First-principles data

Calculations on IrCr [P-6m2, No. 187] with r2SCAN meta-GGA yield a lattice parameter a of 2.664 Å, a cell parameter along the c axis of 4.193 Å, a mass per unit volume of 15.74 g/cc, an avg. NN distance rNN of 2.600 Å and a separation of the closest pair of atoms of 2.600 Å. With r2SCAN meta-GGA, we obtain for AlCu4Ca2Ge3 [C222, No. 21] a lattice parameter a of 5.711 Å, a lattice parameter b of 5.714 Å and a cell parameter along the c axis of 10.47 Å. With PET-OMAD-S (machine-learned potential), we obtain for CaMgAu2 [P4/mmm] a V/N of 20.0 Å^3/atom. With HSE06 hybrid DFT, we obtain for the (100) surface plane of CuPt2Y [I4/mmm, No. 139] (film thickness 4.1 Å) a DOS near EF (about ±0.2 eV) of 0.323 states/eV per atom. Calculations on a substitutional Y impurity at the Am site in AmSb [R-3m, No. 166] (1 in every 14 substituted) with r2SCAN meta-GGA (remark: doubtful: it includes the strain energy of another functional's geometry) yield a substitution energy E_sub of -0.76 eV. With optB88-vdW, we obtain for a neutral vacant Rh site (5-fold site) in Rh3La2MgGe4 [P-4m2, No. 115] (30 atoms/cell) a DOS near EF (about ±0.4 eV) of 0.607 states/eV per atom. Calculations on a neutral Al vacancy (4-fold site) in Mg2Al3GaO8 [Cm] (56-atom cell) with HSE06 hybrid DFT yield an average outward movement of the atoms coordinating the defect site of 0.295 Å and a largest atomic shift in the host crystal of 0.315 Å. Calculations on a neutral Mo vacancy in MoCuAl4 [I4/mmm] (24-atom cell) with AM05 yield a DOS near EF (about ±0.4 eV) of 0.359 states/eV per atom.